LaFe2Si [R3m], (11-20) surface, 3.9 Å film by GGA-PBEsol => surface energy γ 1.84 J/m2
La7In [Fm-3m], neutral In-on-La antisite (next to 2 In and 10 La), 32-atom cell by r2SCAN+SOC => DOS near EF (about ±0.4 eV) 1.358 states/eV per atom
La₃InGe [Fmmm], Si substituting for In, 1-in-6 replacement by LDA => DOS near EF (about ±0.4 eV) 0.891 states/eV per atom
Fe₃Ge [Fm-3m] by GGA-PBEsol (remark: doubtful: the average over energy may be far from the value at the Fermi level itself, and can even change the other way) => DOS near EF (about ±0.4 eV) 0.882 states/eV per atom, DOS spin polarization near EF 1.11 %
ordered MgSe₀.₅Te₀.₅ [R-3m] by r²SCAN => mean atomic volume 23.4 A^3/atom
Cd₃SbBr₃ [Pm-3m] by GGA-PBEsol => polycrystalline Poisson's ratio ν (Hill average) 0.327, polycrystalline P-wave velocity 3.450 km/s, polycrystalline shear wave velocity 1.748 km/s, Debye temperature (elastic) 193.1 K
LaSnSe [P4/nmm] by r²SCAN => E_f -1.54 eV atom⁻¹
Hf₂Zr₂O [P4/mmm] by rev-vdW-DF2 => DOS near EF (about ±0.4 eV) 0.798 states/eV per atom
monoclinic ScOF [P21/c], (010) surface, 5.1 Å film by HSE03 => ionization energy 4.55 eV
Sr₃P₂ (tristrontium diphosphide) [P-3m1], neutral interstitial H atom, 30-atom simulation cell by HSE => calculated largest Eg near the Fermi energy 1.247 eV, calculated HOMO-LUMO energy gap ΔEHL 0.000 eV
ScNb₂Rh₉ [P4/mmm] by HSE => DOS near EF (about ±0.4 eV) 0.498 states/eV per atom, G_VRH 150.9 GPa, polycrystalline Young's modulus (Hill) 377.7 GPa, elastic stiffness c11 410.6 GPa, elastic stiffness c12 173.9 GPa, elastic stiffness c13 179.5 GPa
BaSrMgPd [R3m] by r²SCAN => E_f -0.35 eV atom⁻¹
TiPd₂In [P6₃/mmc], (11-20) face, thickness t = 8.7 Å by GGA-PBEsol => work function φ 4.22 eV
Sc₅As₄Se [I4/m], neutral Sc vacancy (next to 5 As and 1 Se), 30-atom simulation cell by r2SCAN+SOC => DOS near EF (about ±0.4 eV) 0.134 states/eV per atom
TaRuPt2 [P4/mmm], neutral Pt-on-Ru antisite, 32-atom cell, from the pure elements by MACE-MPA-0 (machine-learned potential) => E_f -0.25 eV
U₂Pt₂In [P4/mbm] by HSE (remark: not the ground state; doubtful: it includes the strain energy of another functional's geometry) => E_f -1.06 eV atom⁻¹